First-principles data

HSE06 hybrid DFT gives a neutral Ir interstitial in Y8IrZn2 (space group P-1) (33-atom cell, from the pure elements) (remark: doubtful: it includes the strain energy of another functional's geometry) a defect formation energy of -1.3 eV.